Computed values

According to DD-r²SCAN, F at an interstitial site adjacent to Be on the Ga site (F_{i}–Be_{Ga}) in gallium(III) nitride (lowest-energy structure taken separately for each charge) (remark: the pair may not be bound; not checked against measurements) has a minimum eigenvalue of the elastic dipole tensor P(q = -2), electron chemical potential at the VBM (positive for a defect that expands the host) of -0.2 eV, a middle eigenvalue of the elastic dipole tensor, charge state -2, EF at the valence band maximum (positive for lattice expansion) of 2.1 eV and a largest principal elastic dipole component, q = -2, Fermi level referenced to and set at the VBM (positive sign for lattice dilation) of 20.2 eV.

According to r²SCAN ΔSCF on r²SCAN+rVV10 geometries, a surface Pt atom (bonded to 9 Pt, and to Cl of the adsorbate; level with the adsorbate-free surface's top heavy atom; one of 4 alike) beside the adsorbed product of the step AlCl3 → AlCl2* + Cl* on adsorbate-free Pt(111) (at a coverage of 0.94/nm²) (remark: its lab check passed, but had no case like this; the program warned about the relaxation's electronic state; the product may have lower forms) has a BE(Pt 4f7/2) relative to the Fermi edge with single-line experimental calibration of 70.95 eV, an EB(Pt 4f7/2) − EB(substrate Pt 4f7/2) of -0.11 eV, an initial-state component of the Pt 4f7/2 binding energy shift with respect to the substrate line of -0.23 eV and a Pt 4f7/2 final-state shift vs. the substrate line of 0.12 eV.